First-principles data

With ωB97M-V//PBE0-D3(BJ), we obtain for the gas-phase reaction TaO(OiPr)3 → Ta(O)H(OiPr)2 + Me2CO (remark: not checked against measurements; the saddle lies below the separated products) a ΔH‡ (298 K), one step of 179.8 kJ mol⁻¹, a single-step barrier height in Gibbs free energy at 298 K and 1 bar of 177 kJ mol⁻¹, a single-step barrier height in Gibbs free energy at 500 K and 1 bar of 173 kJ mol⁻¹ and a single-step barrier height in Gibbs free energy at 700 K and 1 bar of 170 kJ mol⁻¹.
With r2SCAN on r2SCAN+rVV10 geometries, we obtain for a Cl atom (bonded to 3 Rh of the surface) of reacted WCl6 (split into Cl5W (on Rh) and Cl (on Rh)) on bare Rh(111) (coverage 1.01 per nm²) (remark: other products may be lower) a Bader effective charge of chlorine in the ground state of -0.39 e, a Bader charge of Cl with the core hole (hole charge included) of 0.00 e and a core-hole-induced increase in the adsorbate's Bader electron count (overestimates CT) of 0.69.
With B2GP-PLYP-D3(BJ)//ωB97X-D3(BJ), we obtain for the gas-phase dissociative ionization e⁻ + MnF4 → MnF3 + F⁺ + 2 e⁻ (remark: not checked against measurements) a thermochemical threshold E<sub>th</sub>(0 K) of 19.66 eV.
Calculations on gaseous CrF4 (name: chromium tetrafluoride) with ωB97X-D3(BJ) yield a ZPE of 0.259 eV, a smallest harmonic wavenumber of 199 cm-1 and a largest harmonic wavenumber of 804 cm-1.
Calculations on the reaction Zr-O + NH3 → Zr-NH2 + H-O of one molecule with one Zr-O bond in amorphous ZrO2 (at one 2.18 Å bond picked for a low product, with the attacked Zr bonded to 6 O, and the leaving O to 4 Zr at angles of 100°, 103° and 106° to the bond, with the molecule beside it, before it reacts) with r2SCAN+rVV10 (remark: a learned potential made the glass; other bonds change too) yield a Bader charge on the attacked Zr atom of 2.65 e, a Bader charge on the leaving O atom of -1.34 e, a net Bader charge on the reacting molecule's N of -1.31 e and a Bader charge on the transferred H atom of 0.45 e.
With ωB97X-D3(BJ), we obtain for the gas-phase abstraction reaction of H atoms with RhCl(CO)<sub>2</sub> to give Rh(CO)<sub>2</sub> and HCl a Hirshfeld stockholder charge on the first product's rhodium atom of 0.03 e, a length of the new hydrogen–chlorine bond in the second reaction product of 1.28 Å and a H-Cl Mayer BO (bond formed, product 2) of 0.99.
With r2SCAN, we obtain for an O atom (bonded to 3 In and 1 Ga; 1.86 Å from the defect) at an O vacancy (charge +2; the missing O was bonded to 2 In and 1 Ga; nearest metals Ga at 1.9 Å, In at 2.2 Å, In at 2.2 Å, In at 3.4 Å and In at 3.8 Å) in amorphous InGaZnO_x (In/Ga/Zn molar ratio 3/1/1) (remark: not checked against measurements; a learned potential made the glass; includes a lasting rearrangement of the glass; without the cell's charged background, about 0.2 eV higher per unit of positive charge; with the core hole its sign may differ) a ΔE<sub>B</sub>(O 1s, initial state) with respect to the pristine-film O average of 0.99 eV and an O 1s BE shift (initial state only, same atom, defective minus pristine) of 0.56 eV.
With RPBE ΔSCF on r2SCAN+rVV10 geometries, we obtain for a Si atom (in C4H11OSi; bonded to O and 2 C, and to 2 Ru of the surface) of reacted SiMe3(OEt) (split into C4H11OSi (on Ru) and CH3 (on Ru)) on clean Ru(0001) surface (coverage 0.99 × 10¹⁴ cm⁻²) (remark: its lab check passed, but had no case like this; other products may be lower) a Si 2p3/2 BE (vs. E<sub>F</sub>, one-point calibration to experiment) of 99.89 eV.
With transition-state theory on RPBE//r2SCAN+rVV10, we obtain for the reaction O-GaMe2* + H2O → O-GaMe(OH)* + CH4 (co-reactant's ligand exchange; following O-H* + GaMe3 → O-GaMe2* + CH4; the grafted Ga is bonded to one O and one OH of the surface) on hydroxylated beta-Ga<sub>2</sub>O<sub>3</sub> (010) surface with 5.8 terminal and 5.8 bridging OH groups per square nanometre (1.37 nm² surface cell) (remark: r2SCAN+rVV10 missed its lab check on barriers) a log10 of the reaction rate per free site in s⁻¹ from the gas at 1 Torr and 100 °C of -7.9, a log10 of the reaction rate per free site in s⁻¹ from the gas at 1 Torr and 200 °C of -5.9, a log10 of the reaction rate per free site in s⁻¹ from the gas at 1 Torr and 300 °C of -4.6 and a log10 of the reaction rate per free site in s⁻¹ from the gas at 1 Torr and 400 °C of -3.6.
Calculations on the gas-phase dissociative ionization e⁻ + Al(iPr)Cl → Al(iPr)⁺ + Cl + 2 e⁻ with CCSD(T)//ωB97X-D3(BJ) (remark: not checked against measurements) yield a thermochemical threshold E<sub>th</sub>(0 K) of 10.94 eV.
With rev-vdW-DF2, we obtain for CH<sub>2</sub>NH<sub>2</sub> adsorbed on Si-terminated PtSi(011) (axes b < a < c) a net Bader charge of the adsorbate of -0.59 e, a change in work function due to adsorption of one adsorbate per 1.58 nm² of -0.85 eV and a wavenumber of the stiffest harmonic adsorbate mode of 3381 cm-1.
With r2SCAN-D4//ωB97X-D3(BJ), we obtain for gaseous [LiH]2 (name: lithium hydride dimer) (remark: not checked against measurements) an IP_vert of 7.98 eV and an adiabatic ionisation energy of 6.81 eV.